| compound | symmetry | case | theory | remark | result |
|---|---|---|---|---|---|
| rutile (TiO₂) | - | Ga_Ti–V_O pair, charge 0, spin 1/2, about C1 symmetry, nucleus: Ti with 6 O at 1.86 to 2.03 Å, 2.83 Å from the atom with the most spin | PBEsol on HSE06 geometries | not checked against measurements; the defect's images may have set the spin's place | quadrupole coupling eQVzz/h of ⁴⁷Ti 23.1 MHz |
| reaction CpH* → (Cp)* + H* on Ni-terminated δ-Ni2Si(100) (axes b < a < c) precovered with 15.3 Si per nm² | - | slab cell with a surface area of 1.05 nm² | rev-vdW-DF2 | not checked against measurements; the surface itself rearranges | reaction energy (each species adsorbed separately) 0.20 eV |
| reaction Ni(iPr-dad)2* → Ni(CH3CH(CH3)NCHCHNC(CH3)CH3)(iPr-dad)* + H* on Al/Ni-terminated NiAl(110) precovered with 1.8 CH3CH(CH2)CH3 per nm² | - | 1.64 nm² cell, iPr-dad: 1,4-diisopropyl-1,4-diazabutadiene | harmonic transition-state theory on r2SCAN+rVV10//rev-vdW-DF2 | the same calculation in rev-vdW-DF2 missed its lab check on clean surfaces' barriers; may be too fast, as any rise to the separated fragments isn't counted | log10 of the forward rate constant in s⁻¹ (200 °C) 5.3; log10 of the forward rate constant in s⁻¹ (300 °C) 6.6; log10 of the forward rate constant in s⁻¹ (400 °C) 7.6 |
| a free-standing (001) film of 6 cation layers cut from polar orthorhombic (Pca21) ZrO2 | - | polar axis c, 1×2 cell, with 2 × (OH⁻ added on the positive face and H⁺ added on the negative face), doped with 1 Nb for Zr and 1 N for O per 53 Å² cell, dopants in the middle layers | r2SCAN+rVV10 | not checked against measurements | mean effective coordination number of Nb 5.5; mean bond length of Nb 2.022 Å; mean Bader charge of Nb 2.75 e; mean number of cations bound to N 4; mean bond length of N 2.170 Å; mean Bader charge of N -1.56 e |
| HfB2 | P6/mmm | La on Hf's site, rich limits set by the pure elements or spontaneous vacancies, ignoring other compounds | RPBE on r2SCAN geometries | not checked against measurements; may not be converged with the cell's size | solution energy (Hf-rich, La from bulk La) 4.28 eV; solution energy (B-rich, La from bulk La) 1.34 eV |
| Si | - | Au_Si–Feᵢ pair, charge +1, spin 1, about Cs symmetry, nucleus: Si with 3 Si at 2.34 to 2.35 Å, 1 Au at 2.48 Å and 1 Fe at 2.85 Å, 2.85 Å from the atom with the most spin | PBEsol on HSE06 geometries | another electronic state than HSE06's; may be spin-contaminated; the isotropic part lacks core polarization | isotropic ²⁹Si hyperfine coupling a 10.6 MHz; axial ²⁹Si hyperfine coupling b (A∥ = a + 2b) 6.92 MHz |
| Nb(110) (clean surface) | - | ordered monolayer of the carboxylic acid C7H6O2 (R-COOH → RCOO* + ½ H2, R = phenyl), surface density 5.21 molecules per nm², 2 in each cell | rev-vdW-DF2 | this kind of calculation missed its lab check; such tilts were far too large; a carboxylate has bent over, and binds through its carbon too | mean tilt of the tails from the surface normal 14 degrees |
| dimerized Si₀.₅Ge₀.₅(100)-(2×1) with all dimer atoms singly capped by chlorine | - | etch step (*Ge)(*Si)(*SiCl)GeCl + H(g) → (*Si)(*SiCl)GeHCl + *Ge• (H• breaking the Ge-Ge back bond), at a site with one Ge that starts bonded to Cl at 2.16, Si at 2.40, Si at 2.47 and Ge at 2.44 Å, whose 2.44 Å bond breaks, 1.22 nm² cell | r2SCAN+rVV10 | one random arrangement of the alloy | zero-point correction to the reaction energy (from the separated reactants to the product) 0.20 eV |